First-principles data

1. tetragonal Ag1 C2 Na1 (No. 123): HSEsol volume 18.3 A^3/atom
2. orthorhombic Ca1 F6 U1 (No. 51): DFT (r2SCAN) calculated density 6.57 g/cm3, cohesive energy 5.70 eV per atom
3. rhombohedral Co3 Si1 Ti2 (No. 166): DFT (r2SCAN) K0 223 GPa
4. tetragonal Cs2 Mg1 Si1 Te4 (No. 121): an optimally tuned hybrid (PBE-based, with a spin-orbit correction) excess of the minimum direct energy gap over Eg as predicted by the optimally tuned hybrid 0.47 eV
5. rhombohedral Cd14 La2 Pd3 (No. 166): DFT (r2SCAN) volume 21.4 A^3/atom
6. orthorhombic O2 Ti1 Zr5 (No. 25): DFT (r2SCAN) formation energy per atom -1.51 eV per atom
7. monoclinic Ba1 Mg1 O4 Ti1 (No. 9): DFT-PBE calculated density 3.83 g/cm3, decomposition energy ΔEd (compound minus competing phases) 34 meV per atom, cohesive energy 5.97 eV per atom
8. Li3FeNbO5 (C2/c): r²SCAN+U volume 9.3 A^3/atom
9. tetragonal Ca1 I6 Sr2 (No. 136): r²SCAN+rVV10 calculated density 3.93 g/cm3, decomposition energy ΔEd (compound minus competing phases) 44 meV per atom, cohesive energy 3.52 eV per atom
10. K2NiF4-type Ba2ZrS4: r²SCAN+rVV10 computed direct band gap 1.04 eV
11. RbLiLu2S4 (R-3m): DD-r²SCANH with spin-orbit coupling offset of the lowest direct gap above the band gap computed with DD-r²SCANH 0.99 eV
12. rhombohedral Ag4 O9 Y4 (No. 160): r²SCANh Eg (r2SCANh) 1.09 eV, offset of the lowest direct bandgap above the fundamental bandgap with the r2SCANh hybrid functional 0.08 eV